Calculations on SnSiO4 in P-42_1m with RPBE yield a calculated energy gap of 1.84 eV. Calculations on HfMoN2 in P-6m2 with LDA yield a DOS within ~0.2 eV of EF of 0.291 states/eV per atom and an avg. Fermi velocity vF of 2.381 10⁵ m/s. Calculations on Zr2SnGeO8 in Immm with PBE yield a calculated energy gap of 1.98 eV. With r2SCAN, we obtain for ScInGa4Al6N12 in P1 a density of 4.650 g/cm3, a mean NN distance of 1.911 Å, a cell parameter a of 6.060 Å, a cell length b of 6.061 Å, a cell length c of 8.511 Å and an average nearest-neighbor distance around In (CN = 4) of 2.122 Å. Calculations on In4AlP3As2 in Cm with PBEsol yield a softest optical mode frequency at q = 0 (negative if unstable) of 49.35 cm^-1. Calculations on the HfMoO5 (100) surface in Pmn2_1 (d_slab = 3.8 Å) with PBEsol yield a conduction band minimum below the vacuum level of 4.32 eV. With PBE, we obtain for K2BiSbO6 in R3 a density of 4.924 g/cm3, a mean NN distance of 2.171 Å, a cell parameter a of 5.638 Å, a cell length c of 18.56 Å, an average nearest-neighbor distance around Sb (CN = 6) of 2.041 Å and an average nearest-neighbor distance around Bi (CN = 6) of 2.158 Å. Calculations on Co_{Pd} in LiPd2Sn in Fm-3m (1-in-16 replacement) with PBEsol yield a DOS within ~0.4 eV of EF of 0.436 states/eV per atom, a spin polarization near EF of -3.18 %, a net μ_spin per cell of 0.499 μB and a maximum atom-resolved spin moment of 0.520 μB.